Formula  Case  Theory  Remark  Work function Φ [eV]
FeCl<sub>2</sub> (iron dichloride)  two-dimensional crystal, bilayer, 0° twist, Cl atop Cl  r2SCAN+rVV10  -  5.42
SnAsSe3  sheet, two layers, parallel, Se over a deeper Se  rev-vdW-DF2  -  5.35
Ta2CSeTe  sheet, two layers, parallel, Te over Ta  LDA  doubtful  5.24
Ni<sub>2</sub>AsSe<sub>2</sub>  two-dimensional crystal, two monolayers stacked with a 180° twist, selenium above arsenic  r2SCAN+D3(BJ)  -  5.36
NiTe (nickel monotelluride)  two-dimensional crystal  LDA  doubtful  4.81
PbSnSe2  sheet, two layers, turned 180°, Pb over a deeper Se  HISS  doubtful  5.70
InSb<sub>2</sub>Te<sub>4</sub>  two-dimensional crystal, bilayer, 0° twist, Te atop Te  optPBE-vdW  -  4.91
NpO<sub>2</sub>F<sub>2</sub> (neptunyl difluoride)  two-dimensional crystal, bilayer, 0° twist, O atop O  r2SCAN+rVV10  doubtful  7.58
Ti<sub>2</sub>PSe<sub>2</sub>  two-dimensional crystal, 2L, parallel, top-layer Se over bottom-layer Ti  rVV10  -  5.46
TaNbCSe<sub>2</sub>  two-dimensional crystal, two monolayers stacked with a 180° twist, selenium above carbon  r2SCAN+D3(BJ)  doubtful  5.15
WSTe  two-dimensional crystal, 2L, parallel, top-layer S over bottom-layer Te  LDA  doubtful  3.13
Mn2SSe2  sheet  r²SCAN  -  5.63
Mn2Ga2Se5  sheet  BEEF-vdW  not the ground state  4.29
HfBiTe  sheet, two layers, turned 180°, Te over Hf  rev-vdW-DF2  doubtful  4.78
Co<sub>2</sub>AsTe<sub>2</sub>  two-dimensional crystal, two monolayers stacked with a 180° twist, tellurium above cobalt  rVV10  -  4.76
In<sub>2</sub>O (diindium monoxide)  two-dimensional crystal, parallel-stacked bilayer with In directly above non-interfacial In  r2SCAN+D4  -  4.27
NbSeTe  two-dimensional crystal, 2L, θ = 0°, Se-over-hollow registry  LDA  doubtful  5.33
InSb2Se  sheet, two layers, turned 180°, Sb over Se  LDA  doubtful  5.28
Ni<sub>2</sub>SnTe<sub>2</sub>  two-dimensional crystal, bilayer, 0° twist, Te atop Te  r2SCAN+rVV10  -  5.05
TaSe2  sheet  rVV10  -  4.77
Ni<sub>3</sub>GeTe<sub>2</sub>  two-dimensional crystal  r2SCAN+D3(BJ)  -  4.40
CoSe  sheet, two layers, turned 180°, Se over Se  r2SCAN+rVV10  -  4.52
TaS2  sheet, two layers, parallel, S over a hollow  LDA  -  6.26
MnSeTe  two-dimensional crystal, bilayer, 180° twist, Se on top of Se  mTASK  doubtful  4.57